Simulation summary

the aqueous cleavage of the Si-O bond of Si(CH3)(OH)2-OSiH3 (a cluster model of a low-k organosilicate) by HF, 3 further explicit waters, etchant at 1 mol/L, associative path / ωB97M-V/SMD//B3LYP-D4 (remark: this method missed its lab check; the change with temperature is unreliable) / Gibbs free energy of activation ΔG‡ at 80 °C for the greatest climb from the reactants or any previously reached minimum: 82.3 kJ mol⁻¹ / log10 of the per-bond transition state theory rate in s⁻¹ at 80 °C in 1 M etchant: 0.7
the aqueous cleavage of the Si-N bond of Si(NH2)2F-NHSiH3 (a cluster model of silicon nitride) by HO2⁻ (keeping its O-O bond), 3 further explicit waters, etchant at 1 mol/L, associative path / ωB97M-V/SMD//B3LYP-D4 (remark: this method missed its lab check; the change with temperature is unreliable; probably overstates the barrier, as another protonated group would leave first; ωB97M-V's Si-N barriers are far below those from measured etch rates) / Gibbs free energy barrier at 80 °C (largest rise from the reactants or any preceding minimum, including off-path minima): 46.9 kJ mol⁻¹ / log10 of the per-bond transition state theory rate in s⁻¹ at 80 °C in 1 M etchant: 5.9